We ran r²SCAN+rVV10 on Cmcm CrB(010) on Fm-3m BaF2(111) and found that its minimum interfacial distance is 2.13 Å and its interfacial dipole shift is 2.10 eV.
When Fm-3m YH2(111) on Fm-3m ZrO2(111) is calculated with r²SCAN+rVV10, the minimum interfacial distance is 2.20 Å and the interfacial dipole shift is -0.560 eV.
When an YZn(110)/aluminum arsenide (110) stack is calculated with r²SCAN+rVV10, the minimum interfacial distance is 2.60 Å and the interfacial dipole shift is -0.559 eV.
When a hexagonal cobalt(0001)/cubic carbon(111) stack is calculated with r²SCAN+rVV10, the minimum interfacial distance is 1.98 Å.
We ran r²SCAN+rVV10 on a bismuth(01-15)/magnesium metagermanate (11-1) stack, coincidence cell 3 and found that its minimum interfacial distance is 2.38 Å and its interfacial dipole shift is -2.05 eV.
We ran r²SCAN+rVV10 on a rhodium(110)/cubic zinc sulfide (110) stack and found that its minimum interfacial distance is 2.21 Å and its interfacial dipole shift is -0.380 eV.
When a potassium magnesium hydride (100)/barium stannate (100) stack is calculated with r²SCAN+rVV10, the minimum interfacial distance is 1.82 Å.
When a hafnium(10-11)/orthorhombic perovskite barium titanate (010) stack is calculated with r²SCAN+rVV10, the minimum interfacial distance is 2.07 Å and the interfacial dipole shift is 0.471 eV.
When a silver(110)/zinc telluride (110) stack, coincidence cell 2 is calculated with r²SCAN+rVV10, the minimum interfacial distance is 2.51 Å and the interfacial dipole shift is -0.289 eV.
We ran r²SCAN+rVV10 on a ruthenium(10-10)/SrTiN2(001) stack and found that its minimum interfacial distance is 2.02 Å and its interfacial dipole shift is 3.32 eV.
When an iridium(111)/aluminum arsenate (0001) stack is calculated with r²SCAN+rVV10, the minimum interfacial distance is 2.09 Å and the interfacial dipole shift is 0.966 eV.
We ran r²SCAN+rVV10 on a zirconium diboride (10-11)/yttrium oxide (110) stack and found that its minimum interfacial distance is 1.48 Å and its interfacial dipole shift is 2.60 eV.